Computed values

Calculations on defect complex of C_O and H near the interface of amorphous Al2O3 on amorphous In3GaZn2O8 (in the amorphous In3GaZn2O8, 5.3 Å away from interface 1) with r2SCAN (remark: one site in one model; includes a wider rearrangement of the stack; an unsure charge correction; the passivant doesn't stay bonded at the defect; its depth differs with its charge; not checked against measurements) yield a binding energy versus interstitial H 5.3 Å into amorphous In3GaZn2O8, positive if bound, p-type limit with EF at the a-In3GaZn2O8 VBM of -0.59 eV, a hydrogen binding energy with respect to interstitial H 5.3 Å into amorphous In3GaZn2O8 (positive = bound), Fermi level in the middle of the amorphous In3GaZn2O8 band gap of -0.59 eV and an energy to release H to an interstitial site 5.3 Å into amorphous In3GaZn2O8, Fermi level at the CBM of amorphous In3GaZn2O8 of -0.59 eV.